DFT results

With r²SCAN, we obtain for cubic Zr3Co6Si2 (Im-3m, #229) a net magnetic moment of 0.4 μB/atom.

Calculations on orthorhombic Gd3Ru4Si12 (Cmce, #64) with r²SCAN yield a net magnetic moment of 0.0 μB/atom.

Calculations on cubic HfTiCoNi (F-43m, #216) with r²SCAN yield a net magnetic moment of 0.0 μB/atom.

Calculations on tetragonal RhPt7Bi2Sb2 (I4/mmm, #139) with r²SCAN yield a net magnetic moment of 0.0 μB/atom.

Calculations on monoclinic Pu(TeO3)2 (P2_1/c, #14) with r²SCAN+U yield a net magnetic moment of 0.4 μB/atom.

Calculations on monoclinic Ga2VI8 (C2/m, #12) with r²SCAN+U+rVV10 yield a net magnetic moment of 0.0 μB/atom.

With r²SCAN, we obtain for rhombohedral Rb2Zn3RuF12 (R-3m, #166) a net magnetic moment of 0.1 μB/atom.

Calculations on triclinic Cr2Rh9Pt (P-1, #2) with r²SCAN yield a net magnetic moment of 0.0 μB/atom.

Calculations on trigonal Sr3Mn2NbO9 (P-3m1, #164) with r²SCAN+U yield a net magnetic moment of 0.0 μB/atom.

With r²SCAN, we obtain for cubic Cu6PaO8Cl (Fm-3m, #225) a net magnetic moment of 0.0 μB/atom.

Calculations on quadruple perovskite LaMn3Cr4O12 with r²SCAN+U yield a net magnetic moment of 0.0 μB/atom.

With r²SCAN, we obtain for tetragonal HgMnGa4S8 (P-4, #81) a net magnetic moment of 0.0 μB/atom.

With r²SCAN, we obtain for monoclinic Y2V4Zn3N3 (C2/c, #15) a net magnetic moment of 0.0 μB/atom.

Calculations on Ca5Ga2N4 (Cmce) with r²SCAN yield a net magnetic moment of 0.1 μB/atom.

With r²SCAN+U, we obtain for orthorhombic PdCr2O6 (Pnnm, #58) a net magnetic moment of 0.0 μB/atom.

Calculations on Ni2VSn (C2/m) with r²SCAN yield a net magnetic moment of 0.0 μB/atom.

Calculations on Ce3BeCrS7 (P63) with r²SCAN yield a net magnetic moment of 0.2 μB/atom.

Calculations on Na3Y2NpS6 (C2/m) with r²SCAN yield a net magnetic moment of 0.0 μB/atom.

Calculations on orthorhombic Fe2ZnAl (Cmmm, #65) with r²SCAN yield a net magnetic moment of 0.0 μB/atom.

With r²SCAN, we obtain for orthorhombic ZrFe (Cmcm, #63) a net magnetic moment of 0.0 μB/atom.

Calculations on orthorhombic Gd2Ni2In (Cmmm, #65) with r²SCAN yield a net magnetic moment of 0.0 μB/atom.

Calculations on Ba4AuZn (P4/mmm) with r²SCAN+rVV10 yield a net magnetic moment of 0.1 μB/atom.

With r²SCAN, we obtain for Sc6AgIn5 (Cmmm) a net magnetic moment of 0.0 μB/atom.

Calculations on monoclinic Li2UTe3 (C2/m, #12) with r²SCAN+rVV10 yield a net magnetic moment of 0.3 μB/atom.

Calculations on triclinic C6H12CuN6O10 (P-1, #2) with r²SCAN+U+rVV10 yield a net magnetic moment of 0.0 μB/atom.

Calculations on rhombohedral GdSiTe3 (R-3, #148) with r²SCAN+rVV10 yield a net magnetic moment of 0.0 μB/atom.

With r²SCAN, we obtain for tetragonal NaPu(SO4)2 (I-4, #82) a net magnetic moment of 0.4 μB/atom.

With r²SCAN, we obtain for hexagonal La8CoIn3 (P6_3mc, #186) a net magnetic moment of 0.0 μB/atom.

Calculations on tetragonal FeNi9Pt2 (P4/mmm, #123) with r²SCAN yield a net magnetic moment of 0.9 μB/atom.

With r²SCAN, we obtain for rhombohedral Ca3Co7B2 (R-3m, #166) a net magnetic moment of 0.0 μB/atom.

Calculations on rhombohedral PuNbO6 (R-3, #148) with r²SCAN yield a net magnetic moment of 0.0 μB/atom.

Calculations on CuAl2-type Zr2Fe with r²SCAN yield a net magnetic moment of 0.5 μB/atom.